According to RPBE on rescaled r2SCAN geometries, an isolated [110] nanowire with a diameter of 0.8 nm, made of hafnium(III) nitride (Fm3̄m) (modeled as a periodic Hf₇N₇ cell of 14 atoms) (remark: another spin state competes) has a max. site magnetic moment of 0.42 μ_B, a min. on-site moment μ_min (negative if antiparallel to μ_max) of -0.22 μ_B and a Σμ_i over all atoms in the 14-atom cell of 0.27 μ_B.
At the RPBE on rescaled r2SCAN geometries level, an isolated [110] nanowire with a diameter of 0.55 nm, made of ditungsten nitride (I4₁/amd) (modeled as a periodic W₈N₄ cell of 12 atoms) (remark: partly reconstructed from the ideal cut; functionals differ widely on its moments; its moments gain little, and may vanish with more k-points) shows a max. site magnetic moment of 0.12 μ_B, a min. on-site moment μ_min (negative if antiparallel to μ_max) of -0.04 μ_B and a Σμ_i over all atoms in the 12-atom cell of 0.07 μ_B.
At the PBEsol on rescaled r2SCAN geometries level, a free-standing (112̄0) nanofilm (thickness 0.68 nm) of elemental ruthenium (P6₃/mmc) (5-atomic-layer slab, ordered Cl adsorption on the top side at a coverage of 5 × 10¹⁴ atoms/cm²) (remark: functionals differ widely on its moments) shows a max. site magnetic moment of 0.00 μ_B.
According to RPBE on rescaled r2SCAN geometries, an isolated [0001] nanowire with a diameter of 0.95 nm, made of vanadium disilicide (P6₂22) (modeled as a periodic V₁₂Si₂₄ cell of 36 atoms) has a max. site magnetic moment of 2.04 μ_B, a min. on-site moment μ_min (negative if antiparallel to μ_max) of -1.36 μ_B and a Σμ_i over all atoms in the 36-atom cell of 2.14 μ_B.
At the RPBE on rescaled r2SCAN geometries level, a free-standing (111) nanofilm (thickness 0.76 nm) of cobalt monosilicide (P2₁3) (12 atomic layers, inequivalent faces, top face Co-terminated and cut 0.71 Å above the next Si layer, with an ordered H overlayer of 3 atoms/nm² on the top face) (remark: functionals differ widely on its moments) shows a max. site magnetic moment of 0.59 μ_B, a min. on-site moment μ_min (negative if antiparallel to μ_max) of -0.15 μ_B and a Σμ_i over all atoms in the 25-atom cell of 2.84 μ_B.
According to r2SCAN on rescaled PBEsol geometries, an isolated [111] nanowire with a diameter of 0.47 nm, made of nickel (Fm3̄m) (10 atoms per unit cell) (remark: a lower magnetic state may have been missed) has a max. site magnetic moment of 0.99 μ_B, a min. on-site moment μ_min (negative if antiparallel to μ_max) of 0.84 μ_B and a Σμ_i over all atoms in the 10-atom cell of 9.10 μ_B.
According to r²SCAN, a free-standing 0.45 nm diameter [0001] nanowire of Al3Ir (P63/mmc) (8 atoms per repeat, as Al6Ir2) (remark: partly reconstructed from the ideal cut; magnetic here, unlike the bulk, perhaps spuriously; another spin state competes) has a max. site magnetic moment of 0.07 μ_B, a min. on-site moment μ_min (negative if antiparallel to μ_max) of 0.01 μ_B and a Σμ_i over all atoms in the 8-atom cell of 0.20 μ_B.
According to r²SCAN, a free-standing (100) nanofilm (thickness 1.28 nm) of nickel monosilicide (Pnma) (20 atomic layers, Si termination top and bottom, bulk-truncated d_12(Si–Ni) = 0.87 Å, ordered N adatoms (5.4 nm⁻²) on the top face only) (remark: partly reconstructed from the ideal cut; magnetic here, unlike the bulk, perhaps spuriously; functionals differ widely on its moments) has a max. site magnetic moment of 0.11 μ_B, a min. on-site moment μ_min (negative if antiparallel to μ_max) of -0.01 μ_B and a Σμ_i over all atoms in the 21-atom cell of 0.21 μ_B.
At the r²SCAN level, a free-standing (112̄0) nanofilm (thickness 0.65 nm) of molybdenum monophosphide (P6̄m2) (4-atomic-layer slab, ordered H adsorption on the top side at a coverage of 5.6 × 10¹⁴ atoms/cm²) (remark: magnetic here, unlike the bulk, perhaps spuriously; functionals differ widely on its moments) shows a max. site magnetic moment of 0.43 μ_B, a min. on-site moment μ_min (negative if antiparallel to μ_max) of -0.02 μ_B and a Σμ_i over all atoms in the 9-atom cell of 0.44 μ_B.
According to PBEsol on rescaled r2SCAN geometries, a free-standing 1.08 nm diameter [2-1-10] nanowire of Ta2N (P-3m1) (21 atoms per repeat, as Ta14N7) has a max. site magnetic moment of 0.30 μ_B, a min. on-site moment μ_min (negative if antiparallel to μ_max) of -0.19 μ_B and a Σμ_i over all atoms in the 21-atom cell of 0.28 μ_B.
According to PBEsol on rescaled r2SCAN geometries, an isolated [100] nanowire with a diameter of 0.76 nm, made of ScAl (Pm3̄m) (modeled as a periodic Al₄Sc₄ cell of 8 atoms) has a max. site magnetic moment of 0.15 μ_B, a min. on-site moment μ_min (negative if antiparallel to μ_max) of 0.00 μ_B and a Σμ_i over all atoms in the 8-atom cell of 0.45 μ_B.
According to r²SCAN, a free-standing 1.13 nm thick (110) film of ZrN (Fm-3m) (7 atomic layers) (remark: magnetic here, unlike the bulk, perhaps spuriously) has a max. site magnetic moment of 0.27 μ_B, a min. on-site moment μ_min (negative if antiparallel to μ_max) of -0.01 μ_B and a Σμ_i over all atoms in the 14-atom cell of 0.55 μ_B.
According to r²SCAN, cleavage fracture on a (111) plane decorated with Ta_Rh substitutional defects in elemental rhodium (Fm3̄m) (Ta coverage 4.0 atoms nm⁻² or 1 per 4 primitive 1×1 cells, no net cell charge, cleavage through a 2.19 Å interlayer gap) (remark: r2SCAN probably overstates the clean faces' magnetism) has a maximum local magnetic moment at a rigid opening of 1.4 Å of 0.44 μ_B, a maximum local magnetic moment at a rigid opening of 2.2 Å of 0.53 μ_B and a maximum local magnetic moment at large rigid separation of 0.50 μ_B.
According to r²SCAN, cleavage through a sheet of Mn on Cu sites in the (111) plane of Cu (Fm-3m) (6.03 Mn per nm² or 1 per 3 primitive cells of the plane, neutral cell, cut between atomic planes 2.06 Å apart) has a maximum local magnetic moment at a rigid opening of 2.2 Å of 3.89 μ_B and a maximum local magnetic moment at large rigid separation of 3.90 μ_B.
At the r²SCAN level, a free-standing 1.66 nm thick (101) film of IrSi (Pnma) (24 atomic layers, both faces Ir-terminated and cut 0.21 Å above the next Si layer) (remark: magnetic here, unlike the bulk, perhaps spuriously; functionals differ widely on its moments) shows a max. site magnetic moment of 0.16 μ_B, a min. on-site moment μ_min (negative if antiparallel to μ_max) of -0.02 μ_B and a Σμ_i over all atoms in the 32-atom cell of 0.44 μ_B.
According to RPBE on rescaled r2SCAN geometries, a free-standing (100) nanofilm (thickness 0.67 nm) of niobium monophosphide (I4₁md) (4-atomic-layer slab, ordered O adsorption on the top side at a coverage of 2.6 × 10¹⁴ atoms/cm²) (remark: functionals differ widely on its moments) has a max. site magnetic moment of 0.00 μ_B.
At the RPBE on rescaled r2SCAN geometries level, an isolated [100] nanowire with a diameter of 1.2 nm, made of tantalum monophosphide (I4₁md) (modeled as a periodic Ta₁₂P₁₂ cell of 24 atoms) (remark: functionals differ widely on its moments; another spin state competes) shows a max. site magnetic moment of 0.30 μ_B, a min. on-site moment μ_min (negative if antiparallel to μ_max) of -0.29 μ_B and a Σμ_i over all atoms in the 24-atom cell of 0.04 μ_B.
According to r²SCAN, cleavage along the (011) plane of titanium monosilicide (Pnma) (FeB type structure in the b < c < a setting, separation across a 0.62 Å gap, Si/Si terminations) (remark: r2SCAN probably overstates the clean faces' magnetism) has a maximum local magnetic moment at a rigid opening of 1.9 Å of 0.40 μ_B, a maximum local magnetic moment at a rigid opening of 2.6 Å of 0.49 μ_B, a maximum local magnetic moment at a rigid opening of 3.6 Å of 0.49 μ_B and a maximum local magnetic moment at large rigid separation of 0.49 μ_B.
According to r²SCAN, cleavage along the (100) plane of carborundum (F4̄3m) (cleavage between adjacent Si and C planes spaced 1.09 Å apart) has a maximum local magnetic moment at a rigid opening of 0.8 Å of 0.14 μ_B, a maximum local magnetic moment at a rigid opening of 1.4 Å of 0.20 μ_B, a maximum local magnetic moment at a rigid opening of 1.9 Å of 0.52 μ_B, a maximum local magnetic moment at a rigid opening of 2.6 Å of 0.56 μ_B and a maximum local magnetic moment at a rigid opening of 3.6 Å of 0.57 μ_B.
At the r²SCAN level, a free-standing (100) nanofilm (thickness 0.22 nm) of tantalum(III) nitride (Fm3̄m) (1 monolayer) (remark: magnetic here, unlike the bulk, perhaps spuriously) shows a max. site magnetic moment of 0.80 μ_B, a min. on-site moment μ_min (negative if antiparallel to μ_max) of -0.06 μ_B and a Σμ_i over all atoms in the 2-atom cell of 0.74 μ_B.